First-principles data

At the PBE level, the Mn2FeSn (100) surface (Ama2, orthorhombic) (8.6 Å slab) shows a net magnetic moment of 2.17 μB/atom.

At the r2SCAN+D4 level, Al at the Zn position in ZnCd3O4 (P-43m, cubic) (1 out of 4) (remark: doubtful: it includes the strain energy of another functional's geometry) shows a substitution energy of -4.36 eV.

According to PBE, a 2D sheet of ZrSnS4 has an electron affinity of 6.32 eV.

At the PBEsol level, O substituting for H (2-fold site) in K2MgH4 (I4/mmm) (under +3.6% of biaxial strain in the (001) plane, 2.78% O) (remark: doubtful: the moment doesn't fit the electron count, so bands are partly filled on this k-mesh) shows a net spin moment of the cell of 0.816 μB and a largest spin moment on one atom of 0.101 μB.

According to HSE06@PBE, a sheet of HfSn3S8 (P-3m1) (2 layers) has a calculated band gap of 1.81 eV.

According to PBE+D3(BJ), Sn at the Bi position (8-fold site) in Bi2SO5 (Aem2, orthorhombic) (1 out of 8) (remark: doubtful) has a largest spin moment on one atom of 0.136 μB.

According to PBE+D3(BJ), a 2D sheet of ZrVAs2Cl2 (Pm, monoclinic) (2-layer) has a net magnetic moment of 0.16 μB/atom.

According to PBE, a 2D sheet of GaS (gallium(II) sulfide) has a lattice constant a of 3.644 Å, a lattice constant b of 6.307 Å, a mean distance to the nearest neighbour of 2.371 Å, a height between the outermost atoms of 4.670 Å and a mean distance from S to its 3 nearest neighbours of 2.371 Å.